First-principles data

1. low-density a-InGaZnO₄ (ρ = 5.53 g/cm³), Zn atom (bonded to 3 O; to 4 O without the defect; 2.45 Å from the defect) at an O vacancy (charge 0; the missing O was bonded to 2 Ga and 3 Zn; nearest metals Zn at 1.7 Å, Ga at 1.7 Å, Ga at 2.3 Å, Zn at 2.4 Å and Zn at 2.5 Å): HSE06 on r²SCAN geometries (remark: such values missed their lab check; a learned potential made the glass) ⁶⁷Zn quadrupolar coupling constant C_Q -51.9 MHz
2. amorphous In-Zn-O with In:Zn = 1:3, Zn atom (bonded to 4 O; 3.99 Å from the defect) at an O vacancy holding two H (charge 0; as two H on metals; the missing O was bonded to 3 In and 1 Zn; nearest metals In at 2.1 Å, Zn at 2.1 Å, In at 2.2 Å, In at 2.6 Å and Zn at 2.9 Å): HSE06 on r²SCAN geometries (remark: such values missed their lab check; a learned potential made the glass) ⁶⁷Zn quadrupolar coupling constant C_Q -11.8 MHz
3. amorphous In-Zn-O with In:Zn = 1:5, Zn atom (bonded to 4 O at 1.92 to 2.23 Å), pristine structure from quench run 2: LAK on r²SCAN geometries (remark: such values missed their lab check; a learned potential made the glass) ⁶⁷Zn quadrupolar coupling constant C_Q 23.0 MHz
4. amorphous Ga-Zn-O with Ga:Zn = 1:5, Zn atom (bonded to 4 O; 3.98 Å from the defect) at an O vacancy holding one H (charge +1; as H on metal; the missing O was bonded to 2 Ga and 1 Zn; nearest metals Ga at 1.7 Å, Zn at 1.8 Å, Ga at 3.0 Å, Zn at 3.5 Å and Zn at 3.5 Å): r2SCAN (remark: such values missed their lab check; a learned potential made the glass; includes a lasting rearrangement of the glass) ⁶⁷Zn quadrupolar coupling constant C_Q 25.2 MHz, EFG asymmetry parameter η 0.36
5. a-InGaZnO (In:Ga:Zn = 5:1:6), Zn atom (bonded to 4 O; 3.78 Å from the defect) at an O vacancy holding one H (charge -1; as H on metal; the missing O was bonded to 2 In and 2 Zn; nearest metals Zn at 1.9 Å, In at 2.1 Å, In at 2.1 Å, Zn at 2.5 Å and In at 3.2 Å): r2SCAN (remark: such values missed their lab check; a learned potential made the glass; it may ionize in a larger cell; metals trap two of the electrons, and in HSE06 such forms are almost never as stable as charge +1) ⁶⁷Zn quadrupolar coupling constant C_Q 22.7 MHz, EFG asymmetry parameter η 0.10
6. amorphous In-Zn-O with In:Zn = 1:1, Zn atom (bonded to 4 O; 3.26 Å from the defect) at an O vacancy holding one H (charge +1; as H on metal; the missing O was bonded to 3 In and 1 Zn; nearest metals In at 2.0 Å, In at 2.3 Å, In at 2.5 Å, Zn at 2.6 Å and Zn at 2.6 Å): HSE06 on r²SCAN geometries (remark: such values missed their lab check; a learned potential made the glass) ⁶⁷Zn quadrupolar coupling constant C_Q -20.6 MHz
7. a-InGaZnO (In:Ga:Zn = 1:3:6), Zn atom (bonded to 5 O; 3.34 Å from the defect) at interstitial H (charge -1; as H on metal; nearest metals Zn at 1.6 Å, Zn at 1.7 Å, Ga at 2.3 Å, Zn at 2.8 Å and In at 3.1 Å): r2SCAN (remark: such values missed their lab check; a learned potential made the glass; usually not the lowest form at this charge) ⁶⁷Zn quadrupolar coupling constant C_Q -12.9 MHz, EFG asymmetry parameter η 0.80
8. a-InGaZnO (In:Ga:Zn = 1:3:2), Zn atom (bonded to 5 O; 3.43 Å from the defect) at interstitial H (charge -1; as H on metal; nearest metals Ga at 1.6 Å, Zn at 1.8 Å, Ga at 3.0 Å, Ga at 3.3 Å and Zn at 3.4 Å): HSE06 on r²SCAN geometries (remark: such values missed their lab check; a learned potential made the glass; usually not the lowest form at this charge) ⁶⁷Zn quadrupolar coupling constant C_Q -14.0 MHz
9. amorphous In-Ga-Zn oxide (In:Ga:Zn = 3:1:2), Zn atom (bonded to 4 O at 1.92 to 2.05 Å), defect-free, quenched sample 6: r2SCAN (remark: such values missed their lab check; a learned potential made the glass) ⁶⁷Zn quadrupolar coupling constant C_Q -17.7 MHz, EFG asymmetry parameter η 0.56
10. amorphous Ga-Zn-O with Ga:Zn = 1:2, Zn atom (bonded to 4 O at 1.92 to 2.09 Å), pristine structure from quench run 2: HSE06 on r²SCAN geometries (remark: such values missed their lab check; a learned potential made the glass) ⁶⁷Zn quadrupolar coupling constant C_Q 22.6 MHz